We ran HSE06 on ordered SnSb₁.₅As₁.₅ (space group Fmm2, orthorhombic) (remark: doubtful: the cell and its end members may not have kept one structure) and found that its ΔH_mix relative to SnSb₃ (Pmm2) and SnAs₃ (Pmm2) is -12.18 meV/atom.